| Formula | Symmetry | System | Method | Remark | Maximum zone-center phonon frequency (no LO-TO splitting) [cm^-1] |
|---|---|---|---|---|---|
| Ag3HfLiSe4 | P-43m | - | LDA+U | without LO-TO splitting | 235 |
| AsGa2In2Sb3 | Pmm2 | -2% equibiaxial strain in (100) | DFT (PBEsol) | without LO-TO splitting | 220 |
| Ca2Cl6InK | R3 | - | r2SCAN meta-GGA | without LO-TO splitting | 257 |
| HfMo4Zr | F-43m | - | DFT (PBEsol) | without LO-TO splitting | 339 |